Computed values

When CuAu-ordered Al0.5Ga0.5As (space group P-4m2) is calculated with r2SCAN (remark: doubtful: it includes the strain energy of another functional's geometry), the energy of mixing from AlAs and GaAs in the F-43m structure is 3.460 meV/atom.